Compound, Space group, Functional, Bulk elastic modulus [GPa]
orthorhombic CaV2O5, "Pmmn, #59", r²SCAN, 80
GdHg3, P63/mmc, r²SCAN, 67
tetragonal Ti2TcHg, "P4/mmm, #123", r²SCAN, 153
rhombohedral SnAs2S6, "R3, #146", r2SCAN+rVV10, 22